Calculated properties

Compound; Space group; Case; Theory; Remark; Result
zinc-blende InP; F-43m; interstitial Cu; r2SCAN+rVV10; -; Bader charge of the Cu atom (defect charge +1) 0.28 e
monoclinic HfO2; -; copper substituting for hafnium (Cu_Hf); r2SCAN; this charge state isn't settled; Bader charge of the Cu atom (defect charge -1) 1.45 e
rhombohedral BaTiO3; R3m; copper substituting for titanium (Cu_Ti); r2SCAN; -; "Bader charge of the Cu atom (defect charge -1) 1.43 e; Bader charge of the Cu atom (defect charge -2) 1.24 e; Bader charge of the Cu atom (defect charge -3) 0.88 e"
rhombohedral Sb2Te3; R-3m; copper substituting for antimony (Cu_Sb); r2SCAN+rVV10; -; Bader charge of the Cu atom (defect charge -2) 0.20 e